First-principles data

Sc2RuBi [P4/mmm], (110) surface, 4.6 Å film / DFT (LDA) (remark: doubtful: it includes the strain energy of another functional's geometry) / surface energy: 1.36 J/m2
Ca3Pd4Bi2 [C2/m], (001) surface, 8.9 Å film / HSEsol+SOC / calculated band gap: 0.00 eV
Hf2S (dihafnium sulfide) [P63/mmc, hexagonal], I_S defect, 1 in 8 / DFT-r2SCAN / substitution energy: 4.12 eV
MnSe (manganese(II) selenide) [P4/nmm, tetragonal], Sb_Mn defect, 1 in 16 / PBEsol+DMFT / largest lasting moment of a d shell in the paramagnet: 4.076 μB / largest instantaneous moment of a d shell: 4.161 μB